Calculated properties

CH3CH2I adsorbed on Ru(0001) precovered with 2.9 tmm per nm², 1.02 nm² cell, tmm: trimethylenemethane | optB88-vdW//rev-vdW-DF2 (remark: the same calculation in rev-vdW-DF2 missed its lab check on clean surfaces; it binds differently on the clean surface) | weakening of adsorption relative to the clean surface (positive if weaker): 0.93 eV